Compound  Symmetry  System  Functional  Remark  Result  experiment
Gd2TiO2S3  Pbam, orthorhombic  -  PBE+U  -  lattice constant a 9.276 Å; lattice constant b 9.919 Å; lattice constant c 3.738 Å  -
ScInN2  Cmmm, orthorhombic  -  SCAN  doubtful: it includes the strain energy of another functional's geometry  energy relative to the Amm2 order 5.978 meV/atom  -
Al  Fm-3m, cubic  -  revPBE  -  density of states within about 0.2 eV of the Fermi level 0.398 states/eV per atom; mean Fermi velocity 15.03 10⁵ m/s; shear modulus (Hill average) 30.85 GPa; Young's modulus (Hill average) 81.64 GPa; elastic constant C11 112.0 GPa; elastic constant C12 59.44 GPa  shear modulus 26 GPa (fcc), Young's modulus 70.3 GPa (99% purity), C11 108.2 GPa (single crystal, 293 K, isothermal), C12 63 GPa (cubic, single crystal, 298 K)
Zr2Ti3N5  C2/m  +2.4% uniaxial strain along [001]  SevenNet-l3i5 (machine-learned potential)  -  energy relative to the unstrained cell 5.601 meV/atom; uniaxial stress, positive in tension 7.028 GPa  -
Ti8Mo4CN3  P-3m1, trigonal  -  r²SCAN  -  density 6.476 g/cm³; mean distance to the nearest neighbour 2.279 Å; lattice constant a 2.921 Å; lattice constant c 28.48 Å; mean distance from the Ti site to its 3 nearest neighbours 2.078 Å  -
KMgH3  Pm-3m  -0.75% biaxial strain in the (001) plane  r²SCAN  -  lowest optical phonon at the zone centre (negative if imaginary) 196.1 cm⁻¹  -
VSSe  P3m1, trigonal  -  PBE+D3(BJ)  doubtful  density of states within about 0.2 eV of the Fermi level 0.628 states/eV per atom; largest spin moment on one atom 0.521 μB  -
ZrNb2N3  Immm, orthorhombic  biaxial ε_∥ = +2%, (001) plane  r²SCAN  -  volume 11.5 Å³ per atom  -
Hf2RuTiO8  C222, orthorhombic  -  PW91  -  net magnetic moment 0.17 μB per atom  -
SnPtCo2O4  C2/m, monoclinic  -  PET-OMAD-S (machine-learned potential)  -  volume 10.8 Å³ per atom  -
ReWS4  P-6m2, hexagonal  at the lattice parameters of TaWS4  PBE+D3(BJ)  -  mean distance to the nearest neighbour 2.408 Å; mean distance from the Re site to its 6 nearest neighbours 2.389 Å  -
Bi2Te2S  -  2D slab, +1.2% uniaxial strain along the shortest lattice vector  PW91  -  mean electron effective mass 0.10 electron masses  -
PdAuSn8  C222, orthorhombic  under uniaxial strain of -0.8% in the [010] direction  PBEsol  -  volume 24.2 Å³ per atom  -
ScRuGe  P-62m, hexagonal  biaxial ε_∥ = -3.6%, (0001) plane  LAK  -  volume 16.1 Å³ per atom  -
TiVO4  Pnc2, orthorhombic  biaxial ε_∥ = -3.6%, (100) plane  PBEsol  -  density of states within about 0.4 eV of the Fermi level 0.426 states/eV per atom; spin polarisation near the Fermi level 90.19 %; largest spin moment on one atom 0.930 μB; energy relative to the unstrained cell 33.91 meV/atom; mean in-plane stress, positive in tension -15.53 GPa  -
nitratine (NaNO3)  -  under biaxial strain of +2.4% in the (0001) plane, other dimensions fixed  HSE06@PBE  -  computed band gap 5.20 eV  -